At the PW6B95-D3(BJ)//ωB97X-D3(BJ) level, the gas-phase protolysis Pt(MeCp)(CH3)3 + HCOOH → Pt(HCOO)(MeCp)(CH3)2 + CH4 (remark: the same calculation in ωB97M-V missed its lab check on activation energies) shows a transition-state enthalpy at 298 K (relative to the separated reactants, singlet path, step 2 of 2) of 128.8 kJ/mol.

At the ωB97M-V//ωB97X-D3(BJ) level, the product complex of the gas-phase ligand exchange In(CH3)3 + Zn(C2H5)2 → In(C2H5)(CH3)2 + Zn(C2H5)(CH3) (singlet) (remark: not checked against measurements) shows an enthalpy at 298 K relative to the separated reactants of -33.4 kJ/mol.

At the DD-r²SCAN level, a vacancy of O next to interstitial H in wurtzite ZnO in P63mc (net spin 0 μB at charge +3 and 1 μB at charge +2, in a metastable form at charge +3) (remark: one charge is never the lowest (negative U); the pair isn't bound at some charges; such values missed their lab check) shows a relaxation energy (charge +3, from the geometry of charge +2) of 1.28 eV.

At the RPBE on rescaled r²SCAN geometries (VASP) level, Ag_Ru at the (111) intrinsic stacking fault in Ru in Fm-3m, No. 225 (vs. its position in the bulk host) (remark: not checked against measurements; the reference site may not be converged) shows a site energy (1.1 Å from the fault's middle, in hexagonal stacking) of 0.586 eV, a site energy (3.2 Å from the fault's middle, in cubic stacking) of 0.114 eV and a site energy (5.4 Å from the fault's middle, in cubic stacking) of -0.078 eV.

According to HSE06, the complex formed by a substitutional Si impurity at the Ga site and a vacant N site in wurtzite GaN in P63mc, No. 186 (spin-polarized, total moment 1 μB at charge state +1 and 0 μB at charge state 0) (remark: the pair isn't bound at some charges; such barriers missed their lab check, and real ones can be far lower) has a classical capture barrier from the configuration-coordinate curves (electron capture at charge +1) of 0.08 eV, a Marcus capture barrier (electron capture at charge +1) of 0.06 eV, a classical capture barrier from the configuration-coordinate curves (hole capture at charge 0) of 1.47 eV and a Marcus capture barrier (hole capture at charge 0) of 1.10 eV.

According to ωB97M-V//ωB97X-D3(BJ), electron-impact ion-pair formation from gas-phase GeOCl giving GeCl⁺ and O⁻ (remark: not checked against measurements) has a thermochemical threshold energy at 0 K of 9.78 eV.

According to r²SCAN+rVV10, one Ne atom in a-SiOC (9 at.% C, H-free, Si42C10O64 supercell) (at rest in the lowest-energy site of one cell, centered 3.09 Å from the nearest atom of the pristine glass, shortest contact Ne–O 3.10 Å) (remark: the glass is a bond-switching model) has a harmonic wavenumber of the guest with the glass held still (highest mode) of 70 cm-1 and a harmonic wavenumber of the guest with the glass held still (2nd highest mode) of 50 cm-1.

At the ωB97M-V//ωB97X-D3(BJ) level, the gas-phase dissociative electron attachment e⁻ + c-C5F8 → C5F7 (SMILES F[C]1C(F)=C(F)C(F)(F)C1(F)F) + F⁻ (parent molecule: octafluorocyclopentene) (remark: not checked against measurements) shows a thermochemical threshold energy at 0 K of 1.21 eV.

At the RPBE//r²SCAN+rVV10 level, the reaction O-H* + O-Sn(NMe2)3* → (O)2Sn(NMe2)2* + HNMe2 (later ligand exchange; following O-H* + Sn(NMe2)4 → O-Sn(NMe2)3* + HNMe2; the grafted Sn is bonded to two O of the surface) on OH-covered a-InGaZnO4 with 6.9 OH nm⁻² (in-plane supercell area 1.16 nm²) (remark: r2SCAN+rVV10 missed its lab check on barriers; one patch of a glass that a learned potential made) shows an activation barrier of 0.50 eV.

At the HSE06 on r²SCAN geometries level, an O atom (bonded to 3 In; to 4 In without the defect; 3.34 Å from the defect) at interstitial H (charge -1; as a hydroxyl; nearest metals In at 2.5 Å, In at 2.7 Å, Ga at 2.8 Å, In at 2.8 Å and In at 2.9 Å) in amorphous oxide with a metal composition of In:Ga:Zn = 2:2:1 (remark: such values missed their lab check; a learned potential made the glass; metals trap two of the electrons, and in HSE06 such forms are almost never as stable as charge +1) shows a quadrupole coupling C_Q of ¹⁷O of 5.37 MHz.

At the PBEsol ΔSCF on r²SCAN+rVV10 geometries level, a C atom (in C4H10AlO; bonded to 3 H and C; one of 2 alike) of the adsorbed product of the step N-H* + AlMe2(OiPr) → N-AlMe(OiPr)* + CH4 on AlN(10-10) with one NH2 on each surface Al atom and one H on each surface N atom (coverage = 1.08/nm2) (remark: its lab check passed, but had no case like this; the product may have lower forms) shows a core-level C 1s binding energy (from the vacuum level of the adsorbate-free surface, calibrated to one measured line) of 289.21 eV.

At the harmonic free energies on RPBE//rev-vdW-DF2 level, a layer of adsorbed NO on Si/Ti-terminated C54-phase TiSi2(131) (lattice parameters a < b < c) (slab cell with a surface area of 1.11 nm²) (remark: not checked against measurements; rough, and ignores reactions) shows an equilibrium coverage (300 °C, under 10 Pa of NO) of 3.6 per nm² and an equilibrium coverage (400 °C, under 10 Pa of NO) of 3.6 per nm².

At the ωB97X-D3(BJ) level, the transition state of the gas-phase reaction HfCpCl3 + Si(OH)(CH3)(OSiH3)2 → Hf(OSi(CH3)(OSiH3)2)CpCl2 + HCl (singlet path; second reactant: a molecular model of a silanol beside a methyl; surface modeled: a low-k organosilicate) shows a magnitude of the imaginary frequency of 262 cm-1 and a total Hirshfeld charge on the first reactant's atoms of 0.15 e.

According to optB88-vdW//rev-vdW-DF2, an adlayer of atomic O on Ir(111) (1.03 nm² cell) (remark: the surface itself rearranges) has a mean formation energy per adsorbate (15.5 per nm², against O2(g)) of -1.17 eV.

At the scalar-relativistic r²SCAN level, an isolated system of one neutral tungsten atom and one neutral bismuth atom (state: lowest found, ratio: interaction energy / unscreened nuclear repulsion energy) (remark: not checked against measurements) shows a screening function (0.45 Å apart) of 0.0410, a screening function (0.5 Å apart) of 0.0316, a screening function (0.6 Å apart) of 0.0196, a screening function (0.7 Å apart) of 0.0128, a screening function (0.8 Å apart) of 0.00855 and a screening function (0.9 Å apart) of 0.00584.

At the B2GP-PLYP-D3(BJ)//ωB97X-D3(BJ) level, RuF2Cl → RuFCl + F (gas phase) (remark: not checked against measurements) shows a bond dissociation energy at 0 K of 3.33 eV.